DFT results

compound; case; theory; remark; result
an O vacancy in amorphous In-Ga-Zn oxide (In:Ga:Zn = 5:1:6); mean over O sites bonded to 3 In; r²SCAN; "a learned potential made the glass; not checked against measurements"; ΔE vs the average O site for the +2 charge state -0.11 eV
interstitial H in amorphous In-Ga-Zn oxide (In:Ga:Zn = 2:3:1); mean over O sites bonded to 2 In + 1 Ga; r²SCAN; "a learned potential made the glass; not checked against measurements"; ΔE vs the average O site for the +1 charge state -0.11 eV
interstitial H in amorphous In-Ga oxide (In:Ga = 1:5); mean over O sites bonded to 1 In + 2 Ga; r²SCAN; "a learned potential made the glass; not checked against measurements"; ΔE vs the average O site for the +1 charge state -0.05 eV
a-InGaZnO4 containing one V_O (cooling rate = 270 K/ps); average of O sites with first-shell composition In1Ga2; r²SCAN; "a learned potential made the glass; not checked against measurements"; ΔE vs the average O site for the +2 charge state 0.11 eV
H_i in a-In-Ga-O (In:Ga = 1:2); averaged over O sites coordinated by 4 Ga; r²SCAN; "a learned potential made the glass; not checked against measurements"; ΔE vs the average O site for the +1 charge state 0.43 eV
O-site vacancy in amorphous quaternary In–Ga–Zn–O, In:Ga:Zn = 4:2:3; average of O sites with first-shell composition In2Zn1; r²SCAN; "a learned potential made the glass; not checked against measurements"; ΔE vs the average O site for the +2 charge state -0.09 eV
an O vacancy in amorphous Ga-Zn oxide (Ga:Zn = 1:1); mean over O sites bonded to 4 Zn; r²SCAN; "a learned potential made the glass; not checked against measurements"; ΔE vs the average O site for the +2 charge state -0.42 eV
O-site vacancy in amorphous quaternary In–Ga–Zn–O, In:Ga:Zn = 3:1:2; average of O sites with first-shell composition In2Zn2; r²SCAN; "a learned potential made the glass; not checked against measurements"; ΔE vs the average O site for the +2 charge state 0.01 eV
an O vacancy in amorphous In-Ga-Zn oxide (In:Ga:Zn = 3:2:1); mean over O sites bonded to 2 In + 2 Ga; r²SCAN; "a learned potential made the glass; not checked against measurements"; ΔE vs the average O site for the +2 charge state -0.05 eV
H_i in a-In-Ga-Zn-O (In:Ga:Zn = 5:1:3); average of O sites with first-shell composition In2Ga1; r²SCAN; "a learned potential made the glass; not checked against measurements"; ΔE vs the average O site for the +1 charge state 0.00 eV
O-site vacancy in amorphous quaternary In–Ga–Zn–O, In:Ga:Zn = 1:3:2; average of O sites with first-shell composition In2Ga2; r²SCAN; "a learned potential made the glass; not checked against measurements"; ΔE vs the average O site for the +2 charge state -0.22 eV
H_i in a-In-Ga-Zn-O (In:Ga:Zn = 1:3:6); average of O sites with first-shell composition In2Zn2; r²SCAN; "a learned potential made the glass; not checked against measurements"; ΔE vs the average O site for the +1 charge state -0.02 eV
O-site vacancy in amorphous quaternary In–Ga–Zn–O, In:Ga:Zn = 2:1:3; average of O sites with first-shell composition In3Ga1; r²SCAN; "a learned potential made the glass; not checked against measurements"; ΔE vs the average O site for the +2 charge state -0.12 eV
an O vacancy in amorphous In-Ga-Zn oxide (In:Ga:Zn = 2:1:1); mean over O sites bonded to 2 In + 1 Zn; r²SCAN; "a learned potential made the glass; not checked against measurements"; ΔE vs the average O site for the +2 charge state -0.10 eV